| Compound | Space group | Case | Method | Remark | Formation energy E_f [eV] |
|---|---|---|---|---|---|
| Mg3Y3Ir2Zn intermetallic | No. 157 | neutral Y vacancy defect, 27-atom cell, from the pure elements | LDA | doubtful: it includes the strain energy of another functional's geometry | 2.23 |